Simulation summary

CuMnO₂ (space group P1̄, #2), Li-on-Cu substitution (Li(Cu)), sublattice concentration 1/8 by WC => net spin moment of the cell 0.000 μB, largest spin moment on one atom 3.425 μB